Formula  Theory  γ<sub>int</sub> [J/m2]
InAs(110) with a Li overlayer  r2SCAN  -3.14